Computed values

Crystal  Space group  System  Theory  Remark  Result
Cd1 O4 U1  R-3m, #166  under biaxial strain of +4.5% in the (0001) plane  DFT (PBEsol)  doubtful  electron effective mass m* 4.18 m_e
S2 Sn1  R-3m, #166  under biaxial strain of +1.5% in the (10-10) plane  r²SCAN+D3(BJ)  -  strain component in the direction normal to (10-10) -0.499 %
Cu1 Nd1 Sn3  I4mm, #107  -  HSE12  not the ground state  maximum local spin moment 3.127 μB
S1 Se1 W1  Pm, #6  -  r²SCAN+D3(BJ)  -  electron effective mass m* 0.49 m_e